Simulation summary

CeNi2Al5 [Immm]; r2SCAN meta-GGA; permittivity at 633 nm (ε1): 2.1; permittivity at 633 nm (ε2): 23
orthorhombic Au1 Fr1 Mg1 S2 [Cmme]; r2SCAN+rVV10; nearest neighbours (Au–S): 2.33 Å; nearest neighbours (Mg–S): 2.47 Å; nearest neighbours (Fr–S): 3.57 Å
tetragonal Ag1 Al2 Pd1 [P4/mmm]; r2SCAN meta-GGA; bulk modulus: 137 GPa
YScBr6 [C2]; r2SCAN+rVV10; hole mass (at 8° from the normal to the ab plane): 0.80 m_e; hole mass (at 8° from a): 2.9 m_e; hole mass (along b): 7.5 m_e
LaAgGa6 [P4/mmm]; r2SCAN meta-GGA; field gradient Vzz (Ag): 2.15 ×10²¹ V/m²; field gradient's asymmetry (Ag): 0.00
tetragonal As1 Rh5 Ti1 [P4/mmm]; r2SCAN meta-GGA; states at the Fermi level: 0.58 per eV per atom
Ca2CuGa [P21/m]; r2SCAN meta-GGA; colour CIELAB (L*): 82; colour CIELAB (a*): 3; colour CIELAB (b*): 5; colour CIELAB (C*): 6
tetragonal Bi1 Ca1 Fe2 O6 [I4mm]; r2SCAN+U; states at the Fermi level: 0.074 per eV per atom
tetragonal O6 Pt1 Sr2 Ti1 [I4/m]; r2SCAN meta-GGA; hole mass (in the ab plane): 2.7 m_e; hole mass (along c): 1.3 m_e
hexagonal Rh3 Sr1 Zn2 [P6/mmm]; r2SCAN meta-GGA; formation energy: -0.39 eV per atom
monoclinic AlC₄N₂H₄Br₃ [C2/c]; r2SCAN+rVV10; electron effective mass: 5.20 electron masses
Nb6FeIr [Pm-3]; r2SCAN meta-GGA; states at the Fermi level per eV per atom of its element (Nb 4d): 0.77; states at the Fermi level per eV per atom of its element (Fe 3d): 0.97; states at the Fermi level per eV per atom of its element (Ir 5d): 0.32
tetragonal Al21 Pd8 [I4₁/a]; r2SCAN meta-GGA; formation energy: -0.56 eV per atom
rhombohedral Ga1 Rh2 Y4 [R-3m]; r2SCAN meta-GGA; width of hyperbolic range: 0.00 eV; mean interband ε2 from 800 to 2500 nm: 34
Sc2Ag2Al [Cmmm]; r2SCAN meta-GGA; resistivity times mean free path along worst axis: 21.5 ×10⁻¹⁶ Ω m²; spin polarisation of current: -2 %
monoclinic Ag2 La5 Pd5 [C2/m]; r2SCAN meta-GGA; plasma frequency: 2.68 eV; rms Fermi velocity: 3.30 ×10⁵ m/s; resistivity times mean free path: 24.4 ×10⁻¹⁶ Ω m²; lowest plasma frequency: 2.13 eV; highest plasma frequency: 2.95 eV; resistivity times mean free path along best axis: 20.1 ×10⁻¹⁶ Ω m²
orthorhombic Ga6 Pd5 [Immm]; r2SCAN meta-GGA; permittivity at 633 nm (ε1): -8.2; permittivity at 633 nm (ε2): 15
HoZnSn2 [P4/nmm]; r2SCAN meta-GGA; mean interband ε2 from 800 to 2500 nm: 28
Ta5Cu [Cmmm]; r2SCAN meta-GGA; absorption of a small sphere in water (400 to 700 nm): 15 μm²/μm³; absorption of a small sphere in water (700 to 1350 nm): 3.9 μm²/μm³
tetragonal TiNi (nitinol) [I4/mmm]; r2SCAN meta-GGA; mean Bader charge (Ti): 1.29 e; mean Bader charge (Ni): -1.29 e
orthorhombic C1 Cr2 Mn1 [Cmcm]; r2SCAN meta-GGA; volume: 10.2 Å³ per atom
trigonal Ba2 S3 Sr1 [P-3m1]; HSE06 hybrid DFT; calculated least direct gap: 3.40 eV; calculated band gap with spin-orbit coupling: 3.12 eV
La8As4Se3S [R-3m]; r2SCAN+rVV10; nearest neighbours (La–As): 3.02 Å; nearest neighbours (La–S): 3.05 Å; nearest neighbours (La–Se): 3.08 Å
CsNaSiS3 [P-1]; r2SCAN+rVV10; field gradient Vzz (Cs): 4.31 ×10²¹ V/m²; field gradient's asymmetry (Cs): 0.87; quadrupole coupling size (Cs): 0.357 MHz; highest NQR line (Cs): 0.070 MHz; field gradient Vzz (Na): 0.62 ×10²¹ V/m²; field gradient's asymmetry (Na): 0.11
orthorhombic O6 Rb1 Te2 Y1 [Pnma]; r2SCAN meta-GGA; electron density of states mass: 1.9 m_e; effective density of conduction states at 300 K: 6.4e+19 per cm³; distance to the next conduction band: 0.03 eV; hole mass: 1.8 m_e; hole density of states mass: 2.1 m_e; effective density of valence states at 300 K: 7.5e+19 per cm³
rhombohedral Ba2 O6 Sr1 W1 [R-3]; r2SCAN with spin–orbit coupling; valence spin splitting: 0.00 meV; valence spin splitting coefficient α: 0.00 eV Å; conduction spin splitting: 0.00 meV; conduction spin splitting coefficient α: 0.00 eV Å
cubic Ba2 Bi1 Ca1 O6 [Fm-3m]; r2SCAN meta-GGA; field gradient Vzz (Ba): 0.00 ×10²¹ V/m²; field gradient Vzz (Ca): 0.00 ×10²¹ V/m²; field gradient Vzz (Bi): 0.00 ×10²¹ V/m²; field gradient Vzz (O): 5.23 ×10²¹ V/m²; field gradient's asymmetry (O): 0.00; quadrupole coupling size (O): 3.24 MHz
triclinic Au5 In1 Pd4 [P-1]; r2SCAN meta-GGA; nearest neighbours (Pd–In): 2.78 Å; nearest neighbours (Pd–Au): 2.79 Å; nearest neighbours (Au–Au): 2.82 Å
orthorhombic Ag1 Ba2 F8 [Immm]; r2SCAN meta-GGA; distance to the next valence band of its spin: 0.00 eV
tetragonal Fe5 Nb1 Zr4 [P4/mmm]; r2SCAN meta-GGA; log moment slope with log volume: 2.47; hydrostatic bulk modulus: 141 GPa
orthorhombic Ir2 W1 [Cmcm]; r2SCAN meta-GGA; resistivity times mean free path along worst axis: 12.0 ×10⁻¹⁶ Ω m²
monoclinic F1 O4 Pb1 Re1 [C2/m]; r2SCAN+rVV10 shifted to the HSE06 gap; onset of direct absorption at 1 per μm: 4.49 eV; calculated onset above band gap: 0.21 eV; onset of direct absorption at 10 per μm: 4.62 eV; direct absorption at 589 nm: 0.00 per μm; efficiency of an ideal solar cell 0.5 μm thick by direct absorption: 0.0 %